- In₂Ti₆Se (space group Fm3̄m): DFT-PBEsol atomic volume 18.3 Å3/atom